First-principles data

r²SCAN on HSE06 geometries run on alpha-Al₂O₃, substitutional rhodium impurity at the aluminum site (Rh_Al), charge +1, spin 1/2, about C1 symmetry, nucleus: O with 3 Al at 1.89 to 2.05 Å and 1 Rh at 1.98 Å, 1.98 Å from the atom with the most spin, mean of 2 alike finished: ¹⁷O quadrupolar coupling constant CQ = -4.12 MHz, integrated spin magnetization in the atom's Voronoi volume = 0.023 electrons
r²SCAN on HSE06 geometries run on monoclinic ZrO2 (P21/c), N on O's site next to N on O's site, charge +1, spin 1/2, on the O site with 3 Zr at a mean 2.09 Å and the O site with 3 Zr at a mean 2.09 Å, about C1 symmetry, nucleus: O with 4 Zr at 2.16 to 2.28 Å, 5.09 Å from the atom with the most spin finished: ¹⁷O quadrupolar coupling constant CQ = -0.88 MHz, integrated spin magnetization in the atom's Voronoi volume = 0.008 electrons
r²SCAN on HSE06 geometries run on monoclinic HfO₂, substitutional tin impurity at the hafnium site complexed with a substitutional silicon impurity at the hafnium site (Sn_Hf–Si_Hf), charge +1, spin 1/2, about C1 symmetry, nucleus: O with 4 Hf at 2.14 to 2.31 Å, 2.48 Å from the atom with the most spin finished: ¹⁷O quadrupolar coupling constant CQ = -0.86 MHz, integrated spin magnetization in the atom's Voronoi volume = 0.052 electrons
r²SCAN on HSE06 geometries run on monoclinic Ga₂O₃, substitutional magnesium impurity at the gallium site complexed with a substitutional fluorine impurity at the oxygen site (Mg_Ga–F_O), charge +1, spin 1/2, on the O site with 3 Ga at a mean 1.91 Å and the Ga site with 6 O at a mean 2.00 Å, about C1 symmetry, nucleus: O with 3 Ga at 1.84 to 1.97 Å, 3.04 Å from the atom with the most spin finished: ¹⁷O quadrupolar coupling constant CQ = 4.16 MHz, integrated spin magnetization in the atom's Voronoi volume = 0.041 electrons
r²SCAN on HSE06 geometries run on ZnO, missing oxygen atom complexed with a substitutional sodium impurity at the zinc site (v_O–Na_Zn), charge 0, spin 1/2, about Cs symmetry, nucleus: O with 4 Zn at 1.93 to 1.99 Å, 1.93 Å from the atom with the most spin, mean of 2 alike (remark: this charge is never the stable one) finished: ¹⁷O quadrupolar coupling constant CQ = -0.65 MHz, integrated spin magnetization in the atom's Voronoi volume = 0.035 electrons
r²SCAN on HSE06 geometries run on ordered Hf₀.₅Zr₀.₅O₂ (Pc, no. 7), substitutional tantalum impurity at the hafnium site complexed with a substitutional magnesium impurity at the hafnium site (Ta_Hf–Mg_Hf), polar orthorhombic phase, Hf and Zr in alternate (001) planes, charge 0, spin 1/2, about C1 symmetry, nucleus: O with 1 Mg at 2.10 Å, 1 Hf at 2.27 Å and 1 Zr at 2.28 Å, with the most spin finished: ¹⁷O quadrupolar coupling constant CQ = -13.5 MHz, integrated spin magnetization in the atom's Voronoi volume = 0.802 electrons
r²SCAN on HSE06 geometries run on zircon-type HfSiO₄, substitutional lanthanum impurity at the hafnium site complexed with a substitutional aluminum impurity at the silicon site (La_Hf–Al_Si), charge -1, spin 1/2, about C1 symmetry, nucleus: O with 1 Si at 1.64 Å and 2 Hf at 2.13 to 2.27 Å, 2.59 Å from the atom with the most spin finished: ¹⁷O quadrupolar coupling constant CQ = 3.08 MHz, integrated spin magnetization in the atom's Voronoi volume = 0.023 electrons
r²SCAN on HSE06 geometries run on MgO (Fm-3m), Ti on Mg's site next to a vacancy of O, charge -1, spin 3/2, about C4v symmetry, nucleus: O with 6 Mg at 2.09 to 2.13 Å, 4.5 Å from the atom with the most spin, mean of 4 alike finished: ¹⁷O quadrupolar coupling constant CQ = 0.06 MHz, integrated spin magnetization in the atom's Voronoi volume = -0.004 electrons